Formula & Symmetry & Functional & Bulk modulus K [GPa] & expt. \\
\hline
rhombohedral Ti$_{2}$Ni$_{2}$InP & R3m & r2SCAN & 147 & - \\
monoclinic InGa$_{2}$Al$_{2}$P$_{5}$ & Cm & PET-MAD-S 1.6+D3(BJ) (machine-learned potential) & 78 & - \\
SiGe & P63/mmc & GFN1-xTB (tight binding) & 104 & - \\
orthorhombic Fe$_{2}$Co$_{2}$PtNi$_{3}$ & Pmm2 & EAM (force field) & 174 & - \\
ZrTi5C2N2 & C2 & MACE-MPA-0 (machine-learned potential) & 198 & - \\
wurtzite AlAs & P63mc & r2SCAN & 77 & AlAs (zincblende, F-43m): bulk modulus 77 GPa \\
monoclinic ZrTiSiGe & Pm & PET-OMAD-S (machine-learned potential) & 133 & - \\
trigonal MgSc$_{2}$Si$_{2}$O$_{8}$ & P-3c1 & MACE-MPA-0 (machine-learned potential) & 96 & - \\
trigonal TaHf$_{2}$C$_{2}$Si & P3m1 & PET-OMat-S (machine-learned potential) & 200 & - \\
zinc-blende gallium bismuthide & - & PBE & 37 & - \\
trigonal In$_{2}$GaSb$_{3}$ & P3m1 & r2SCAN & 46 & - \\
cubic Y$_{3}$InN$_{4}$ & Pm-3m & LDA & 179 & - \\